First-principles data

crystal  system  theory  Wiberg bond index (WBI) for the Si-Ge bond to the departing group  IAO partial charge of the central Si [e]  IAO atomic charge on the departing Ge atom [e]
TS2 for cleavage of the Si–Ge bond of the SiGe model cluster SiF₃-GeH₃ by HF in water  3 further explicit waters, etchant at 1 mol/L, associative path; at this point: Si-Ge breaks  ωB97M-V/SMD//B3LYP-D4  0.17  2.13  -0.35
intermediate in the aqueous oxidation of the Si-Ge bond of Si(SiH3)2(OH)-GeH3 (a cluster model of SiGe) by peracetic acid  3 further explicit waters, etchant at 1 mol/L, multistep oxidation; at this point: adduct  ωB97M-V/SMD//B3LYP-D4  0.75  0.72  0.02